| Crystal | Theory | Remark | Result |
|---|---|---|---|
| the reaction SiH3SiH2* → SiH3* + SiH2* on Si-terminated TiSi(210) (axes b < c < a) | rev-vdW-DF2 | - | r‡(Si–Si), breaking bond 3.34 Å; TS imaginary mode frequency with a frozen slab (absolute value) 129 cm⁻¹; net Bader charge of the adsorbate at the transition state -0.53 e; zero-point energy contribution to the forward activation barrier -0.03 eV |
| SiH$_3$SiH$_2$SiH$_2$* → SiH$_3$SiH$_2$* + SiH$_2$* over the Si-terminated (011) facet of IrSi (b < a < c) | rev-vdW-DF2 | a lower path, on which other bonds change too, may exist | r‡(Si–Si), breaking bond 3.30 Å; TS imaginary mode frequency with a frozen slab (absolute value) 140 cm⁻¹; net Bader charge of the adsorbate at the transition state 0.82 e; zero-point energy contribution to the forward activation barrier -0.02 eV |
| dissociation of adsorbed SiH$_3$SiH$_2$SiH$_2$ into adsorbed SiH$_3$SiH$_2$ and SiH$_2$ on the Si-terminated TaSi$_2$(10$\bar{1}$2) surface | rev-vdW-DF2 | - | r‡(Si–Si), breaking bond 2.72 Å; TS imaginary mode frequency with a frozen slab (absolute value) 157 cm⁻¹; net Bader charge of the adsorbate at the transition state -0.84 e; zero-point energy contribution to the forward activation barrier -0.05 eV |
| the reaction Si2* → 2 Si* on Si-terminated MnP-type RhSi(011) (axes b < a < c) | rev-vdW-DF2 | - | r‡(Si–Si), breaking bond 2.73 Å; TS imaginary mode frequency with a frozen slab (absolute value) 91 cm⁻¹; net Bader charge of the adsorbate at the transition state 0.78 e; zero-point energy contribution to the forward activation barrier -0.01 eV |
| reaction SiH2SiH2* → 2 SiH2* on Si-terminated C49-TiSi2(021) (axes a < c < b) | rev-vdW-DF2 | the saddle has no imaginary mode on a rigid slab; an earlier saddle may be higher | r‡(Si–Si), breaking bond 3.27 Å; net Bader charge of the adsorbate at the transition state -0.61 e; zero-point energy contribution to the forward activation barrier -0.05 eV |
| Si$_2$H$_6$(ad) → 2 SiH$_3$(ad) on RuSi(110) (CsCl type, Ru/Si-terminated) | rev-vdW-DF2 | it probably has a faster way to split | r‡(Si–Si), breaking bond 3.32 Å; TS imaginary mode frequency with a frozen slab (absolute value) 209 cm⁻¹; net Bader charge of the adsorbate at the transition state 0.24 e; zero-point energy contribution to the forward activation barrier -0.03 eV |